{"compound": "amorphous oxide of Ga and Zn in the atomic ratio 1:5", "system": "Zn atom (with a share of the trapped electrons; neighbours O at 1.95, 2.09 and 2.10 Å; nearest metal Zn at 2.46 Å; 3.05 Å from the defect) at interstitial H (charge -1; as a hydroxyl; nearest metals Zn at 2.5 Å, Zn at 2.6 Å, Zn at 2.7 Å, Zn at 3.0 Å and Zn at 3.0 Å)", "method": "DFT-r2SCAN", "remark": "a learned potential made the glass; it may ionize in a larger cell; metals trap two of the electrons, and in HSE06 such forms are almost never as stable as charge +1", "additional s electron count in the atom's sphere compared with its defect-free value": 0.11}
{"compound": "HfO2", "space_group": "Pca21", "system": "B on O's site, on the 4a site with 3 Hf + 1 O neighbours at a mean 2.21 Å", "method": "DD-RSH-CAM", "remark": "an unsure finite-size correction", "(5+/3+) level relative to the valence band maximum [eV]": 4.28, "(5+/3+) level's depth below the conduction band minimum [eV]": 2.82}
{"compound": "Hf", "space_group": "P63/mmc", "system": "Sc on Hf's site at the I2 stacking fault on (0001)", "method": "PBEsol on r2SCAN geometries", "remark": "not checked against measurements", "segregation energy at the site closest to the fault plane (negative = bound) [eV]": 0.108, "segregation energy at the lowest-energy site near the fault (negative = bound) [eV]": 0.037}
{"compound": "Co(C2H3N)(H2O)5²⁺ (aq)", "system": "octahedral, quartet, ligand bound by 1 N; ligand, in any protonation state: acetonitrile", "method": "B3LYP-D4/C-PCM with no outer waters", "maximum harmonic vibrational wavenumber [cm^-1]": 3828}